DFT results

formula & system & functional & remark & result \\
\hline
α-cristobalite SiO2(101) with 4.9 single silanols per nm² & reaction O-H* + GeMe4 → O-GeMe3* + CH4 (first ligand exchange), 1.63 nm² cell & r2SCAN+rVV10 & this method missed its lab check on barriers & intrinsic activation energy (adsorbed state to transition state) 1.58 eV; ΔE$_{TS}$ (vs. separated reactants) 1.13 eV; ΔE‡_rev (adsorbed products → TS) 2.47 eV; overall barrier for reaction and desorption, taken as the largest uphill energy difference from any earlier to any later state 1.58 eV \\
amorphous Si3N4 with 4.3 NH2 and 4.3 NH per nm² & reaction N-H* + SiMe3(NMe2) → N-SiMe3* + HNMe2 (first ligand exchange), 1.16 nm² cell & HSE06-D3(BJ)//r2SCAN+rVV10 & r2SCAN+rVV10 missed its lab check on barriers; its edge-sharing tetrahedra may be unusually reactive; one patch of a glass that a learned potential made & ΔE‡ (from the adsorbed state) 1.37 eV; energy of the transition state above the separated reactants 0.61 eV; ΔE‡_rev (adsorbed products) 1.69 eV; energetic span of the reaction path, desorption included (largest rise from any state to a later one) 1.37 eV \\
Si(100)-(2×1) surface with every surface dimer terminated by one H per atom & etch step Cl2(g) → Cl (on its neighbour Si) + Cl (on the site's own Si), with the surface's Si-Si (the named bond) parted (the first reaction of Cl2 near the Si-Si dimer bond of (*Si)2(*SiH)SiH), lateral cell area of 1.18 nm² & RPBE//r2SCAN+rVV10 & r2SCAN+rVV10 missed its lab check on barriers; another bond may react more easily & barrier height measured from the adsorbed state 0.35 eV; ΔE$_{TS}$ (relative to the separated reactants) 0.50 eV; energy barrier for the back reaction 3.10 eV; highest overall barrier between any state and a later state on the energy profile 0.50 eV \\
H-terminated Si(001)-(2×1) & reaction H* + H* → H2(g) (recombinative desorption) at neighbouring atoms of two dimers in one row (Si-H and Ge-H), 2.36 nm² slab cell & RPBE//r2SCAN+rVV10 & r2SCAN+rVV10 missed its lab check on barriers & reaction barrier 1.76 eV; ΔE‡_rev (adsorbed products) 0.00 eV; energetic span of the reaction path, desorption included (largest rise from any state to a later one) 1.76 eV \\